## LaMg2As2 [P-3m1]
r2SCAN meta-GGA results
net magnetization: 0.00 Bohr magnetons per atom

## LiCo2O4 [P2/m]
HSE06 hybrid DFT results
net magnetization: 0.00 Bohr magnetons per atom

## La3GaO [Pm-3m]
r2SCAN meta-GGA results
net magnetization: 0.00 Bohr magnetons per atom

## Li2BaTe2 [I4/mmm]
r2SCAN meta-GGA results
net magnetization: 0.00 Bohr magnetons per atom

## TbHgTl5Pb [Immm]
DFT (PBEsol) results
remark: 4f moments left out
net magnetization: 0.00 Bohr magnetons per atom

## Rb2V3O6F5 [Amm2]
r2SCAN meta-GGA results
net magnetization: 0.00 Bohr magnetons per atom

## UIrGa5 [P4/mmm]
r2SCAN meta-GGA results
net magnetization: 0.00 Bohr magnetons per atom

## PbMo2S4 [R-3m]
r2SCAN meta-GGA results
net magnetization: 0.00 Bohr magnetons per atom